Simulation summary

Compound & Space group & Case & Functional & Emission FWHM at room temperature for electron capture in charge state 0 [eV] \\
\hline
ordered Mg$_{0.25}$Zn$_{0.75}$Se & P$\bar{4}$3m & Ag at the Mg position, atomically ordered alloy & HSE & 0.27 \\